1T-HfSe2 [P-3m1] was studied in r2SCAN+D3(BJ), where its V/N equals 25.1 Å^3/atom.
Within vdW-DF-cx, Cr3Si-type Nb₃Pt is found to have a near-Fermi-level density of states (DOS, window half-width ≈ 0.4 eV) of 1.096 states/eV per atom.